Computed values

TiO2 (anatase, 8 f.u.) with Sb on 2 of the Ti sites and N on 2 of the O sites, energetically preferred among the configurations studied, free of stress, space group No. 25 (Pmm2), a ≤ b (ideal anatase host axes) | PBEsol on r2SCAN+rVV10 geometries (remark: not checked against measurements) | average titanium Born charge along a 6.44 e | average Z*bb(Ti) 6.14 e | ⟨Z*cc⟩ of Ti 5.69 e | average antimony Born charge along a 4.81 e | average Z*bb(Sb) 4.86 e | ⟨Z*cc⟩ of Sb 5.22 e
rutile-type TiO2 with 1 Ga and 1 P substituted on the Ti sublattice per 8-formula-unit cell, lowest-energy arrangement identified, zero stress, space group Cm (No. 8), axes of the ideal rutile cell with a ≤ b | PBEsol on r2SCAN+rVV10 geometries (remark: not checked against measurements; functionals give different space groups) | average titanium Born charge along a 5.56 e | average Z*bb(Ti) 5.56 e | ⟨Z*cc⟩ of Ti 7.16 e | average phosphorus Born charge along a 5.26 e | average Z*bb(P) 5.26 e | ⟨Z*cc⟩ of P 5.44 e
perovskite SrTiO3:Ba (7 Ba_Sr per 8 f.u.), unstressed R3m structure, one quasi-random configuration, a ≤ b ≤ c in pseudocubic notation | PBEsol on r2SCAN+rVV10 geometries (remark: not checked against measurements) | average titanium Born charge along a 6.31 e | average Z*bb(Ti) 6.31 e | ⟨Z*cc⟩ of Ti 6.31 e | average oxygen Born charge along a -3.03 e | average Z*bb(O) -3.03 e | ⟨Z*cc⟩ of O -3.03 e
perovskite SrTiO3:Hf (3 Hf_Ti per 8 f.u.), single SQS, zero stress, space group P1, pseudocubic axes with a ≤ b ≤ c | PBEsol on r2SCAN+rVV10 geometries (remark: not checked against measurements) | average titanium Born charge along a 6.43 e | average Z*bb(Ti) 6.44 e | ⟨Z*cc⟩ of Ti 6.27 e | average oxygen Born charge along a -2.93 e | average Z*bb(O) -2.93 e | ⟨Z*cc⟩ of O -2.98 e
Ruddlesden-Popper Sr2TiO4 with 2 Sn for Ti in 4 formula units, lowest arrangement found, stress-free, space group Cmmm, the ideal Ruddlesden-Popper cell's axes a ≤ b | PBEsol on r2SCAN+rVV10 geometries (remark: not checked against measurements; its symmetry isn't settled) | average titanium Born charge along a 5.87 e | average Z*bb(Ti) 5.87 e | ⟨Z*cc⟩ of Ti 5.39 e | average oxygen Born charge along a -2.54 e | average Z*bb(O) -2.54 e | ⟨Z*cc⟩ of O -2.50 e
CaTiO3-based perovskite alloy with 2 Y on the Ca sublattice and 2 Al on the Ti sublattice per 8 formula units, single SQS, zero stress, space group P1, pseudocubic axes with a ≤ b ≤ c | PBEsol on r2SCAN+rVV10 geometries (remark: not checked against measurements) | average titanium Born charge along a 6.26 e | average Z*bb(Ti) 6.15 e | ⟨Z*cc⟩ of Ti 6.58 e | average aluminum Born charge along a 3.83 e | average Z*bb(Al) 3.85 e | ⟨Z*cc⟩ of Al 2.96 e
aluminum- and vanadium-doped TiO2 anatase (1 Al and 1 V in place of titanium in 16 formula units), most stable arrangement identified, P1 cell fully relaxed at 0 GPa, ideal anatase axis convention with a ≤ b | PBEsol on r2SCAN+rVV10 geometries (remark: not checked against measurements) | average titanium Born charge along a 6.45 e | average Z*bb(Ti) 6.37 e | ⟨Z*cc⟩ of Ti 5.68 e | average vanadium Born charge along a 6.81 e | average Z*bb(V) 6.62 e | ⟨Z*cc⟩ of V 5.90 e
rutile TiO2 with 2 Sc for Ti and 1 O vacancy in 8 formula units, lowest arrangement found, (101) film clamped to the lattice of MoO2, space group P1, the ideal rutile cell's axes | PBEsol on r2SCAN+rVV10 geometries (remark: not checked against measurements) | average titanium Born charge along a 5.06 e | average Z*bb(Ti) 5.35 e | ⟨Z*cc⟩ of Ti 6.13 e | average scandium Born charge along a 3.94 e | average Z*bb(Sc) 4.17 e | ⟨Z*cc⟩ of Sc 5.02 e
Ruddlesden-Popper Sr3Ti2O7 with 2 La for Sr and 2 Sc for Ti in 2 formula units, lowest arrangement found, stress-free, space group P-1, the ideal Ruddlesden-Popper cell's axes a ≤ b | PBEsol on r2SCAN+rVV10 geometries (remark: not checked against measurements) | average titanium Born charge along a 5.93 e | average Z*bb(Ti) 5.95 e | ⟨Z*cc⟩ of Ti 5.43 e | average scandium Born charge along a 4.81 e | average Z*bb(Sc) 4.83 e | ⟨Z*cc⟩ of Sc 4.38 e
TiO2/ZrO2 superlattice (rutile phase, (001) stacking), space group I-4, 2 cation layers alternating with 2, stress-free, rutile prototype axes with b ≥ a | PBEsol on r2SCAN+rVV10 geometries (remark: not checked against measurements) | average titanium Born charge along a 6.06 e | average Z*bb(Ti) 6.06 e | ⟨Z*cc⟩ of Ti 6.51 e | average zirconium Born charge along a 5.58 e | average Z*bb(Zr) 5.58 e | ⟨Z*cc⟩ of Zr 7.24 e
rutile TiO2 with 1 Al_Ti and 1 Li_i per 8-f.u. cell, lowest-energy configuration found, relaxed to zero stress, space group P1, parent rutile axes with a ≤ b | PBEsol on r2SCAN+rVV10 geometries (remark: not checked against measurements) | average titanium Born charge along a 5.50 e | average Z*bb(Ti) 5.78 e | ⟨Z*cc⟩ of Ti 6.91 e | average aluminum Born charge along a 3.46 e | average Z*bb(Al) 3.49 e | ⟨Z*cc⟩ of Al 4.11 e
oxygen-deficient Zn-doped rutile TiO2 (1 Ti-site Zn and 1 O vacancy in 12 f.u.), most stable configuration found, fully relaxed, Pm symmetry, ideal rutile axes, a ≤ b | PBEsol on r2SCAN+rVV10 geometries (remark: not checked against measurements) | average titanium Born charge along a 5.79 e | average Z*bb(Ti) 5.79 e | ⟨Z*cc⟩ of Ti 6.96 e | average zinc Born charge along a 2.48 e | average Z*bb(Zn) 2.48 e | ⟨Z*cc⟩ of Zn 2.35 e